Computed values

At the r²SCAN level, a neutral O vacancy (site 2 of 6) in Al3GaO6 [Cm] (30-atom cell, from the pure elements) shows an energy of formation of 6.42 eV.

At the GGA-PBE level, a neutral As vacancy defect (site 2 of 5) in Ga₂Al₄PAs₅ [P3m1] (pure-element reservoirs, 36-atom supercell) (remark: doubtful: it includes the strain energy of another functional's geometry) shows an energy of formation of 2.84 eV.

At the MACE-MPA-0 (machine-learned potential) level, a neutral W-on-Nb antisite in NbWCo₄ [F4̄3m] (pure-element reservoirs, 24-atom supercell) shows an energy of formation of 0.48 eV.

According to SevenNet-0 (machine-learned potential), neutral Cu at an interstitial site in FePI [Pmn2₁] (pure-element reservoirs, 24-atom supercell) has an energy of formation of 1.07 eV.

According to r²SCAN, a neutral In vacancy (site 5 of 6) in In3As2Sb [P1] (24-atom cell, from the pure elements) has an energy of formation of 3.64 eV.

According to PET-OMAD-S (machine-learned potential), a neutral B interstitial in IrO2 [P42/mnm] (24-atom cell, Ir-rich) has an energy of formation of 0.10 eV.

According to r²SCAN, a neutral Cd vacancy (site 2 of 2) in Cd2HgZn2S5 [R3m] (30-atom cell, from the pure elements) has an energy of formation of 3.98 eV.

According to rSCAN, a neutral Ge vacancy defect (site 2 of 9) in Ge₉Si [R3m] (supercell size: 30 atoms, chemical potential limit: Si-rich) (remark: doubtful: it includes the strain energy of another functional's geometry) has an energy of formation of 2.95 eV.

At the r²SCAN level, a neutral In-on-Sb antisite in In₂PSb [P4̄m2] (pure-element reservoirs, 32-atom supercell) (remark: doubtful: it includes the strain energy of another functional's geometry) shows an energy of formation of 1.65 eV.

According to r²SCAN, a neutral O vacancy defect (next to 3 Al and 1 Mg) in MgCdAl₄O₈ [F4̄3m] (pure-element reservoirs, 28-atom supercell) (remark: doubtful) has an energy of formation of 7.34 eV.

According to GGA-PBEsol, a neutral Sn vacancy defect in Pt₆GaSn [P4/mmm] (pure-element reservoirs, 32-atom supercell) (remark: doubtful: it includes the strain energy of another functional's geometry) has an energy of formation of 3.13 eV.

At the LDA level, a neutral As-on-Cu antisite in SrCu₂As₂ [I4/mmm] (pure-element reservoirs, 25-atom supercell) (remark: doubtful: it includes the strain energy of another functional's geometry) shows an energy of formation of 1.39 eV.

According to PET-MAD-S 1.6 (machine-learned potential), a neutral Zr vacancy defect (site 4 of 4) in Zr₈CN₇ [P1̄] (pure-element reservoirs, 32-atom supercell) has an energy of formation of 3.09 eV.

According to GGA-PBE, a neutral F vacancy defect (next to 1 Fe and 2 Ni) in FeNiF₄ [Cmmm] (pure-element reservoirs, 24-atom supercell) has an energy of formation of 4.24 eV.

According to GGA-PBEsol, a neutral V vacancy in VSi2 [P3112] (27-atom cell, Si-rich) (remark: doubtful: it includes the strain energy of another functional's geometry) has an energy of formation of 1.57 eV.

At the GGA-PBEsol level, a neutral P-on-In antisite in InAlPAs [R3m] (pure-element reservoirs, 28-atom supercell) (remark: doubtful: it includes the strain energy of another functional's geometry) shows an energy of formation of 1.65 eV.

According to LDA, a neutral Ga-on-Sb antisite (site 1 of 3) in Ga2Al2AsSb3 [Pm] (32-atom cell, from the pure elements) (remark: doubtful) has an energy of formation of 1.61 eV.

At the optB88-vdW level, a neutral Mo vacancy defect (site 1 of 2) in W₂Mo₂S₇Te [P3m1] (pure-element reservoirs, 36-atom supercell) (remark: doubtful: it includes the strain energy of another functional's geometry) shows an energy of formation of 6.13 eV.

According to GGA-PBEsol, a neutral Li vacancy (site 2 of 3) in layered Li2MnO3 [C2/m] (36-atom cell, from the pure elements) has an energy of formation of 4.13 eV.

At the MACE-MPA-0+D3(BJ) (machine-learned potential) level, a neutral Mg-on-Cd antisite in MgCdF4 [P4/mmm] (24-atom cell, from the pure elements) shows an energy of formation of -3.59 eV.

According to LDA, a neutral Al vacancy (site 3 of 3) in NbWAl6 [Cmmm] (32-atom cell, from the pure elements) (remark: doubtful: it includes the strain energy of another functional's geometry) has an energy of formation of 0.91 eV.

At the SevenNet-0+D3(BJ) (machine-learned potential) level, a neutral Cs vacancy defect in vacancy-ordered double perovskite Cs₂SnCl₆ (pure-element reservoirs, 36-atom supercell) shows an energy of formation of 4.35 eV.

At the r²SCAN level, a neutral Si vacancy (next to 2 Co and 2 Ni) in CoNi2Si6 [Immm] (36-atom cell, from the pure elements) (remark: doubtful: it includes the strain energy of another functional's geometry) shows an energy of formation of 1.92 eV.

At the GGA-PBE level, a neutral Co-on-Ru antisite in Ru₂CoNiAl₄ [R3̄m] (pure-element reservoirs, 32-atom supercell) shows an energy of formation of 0.32 eV.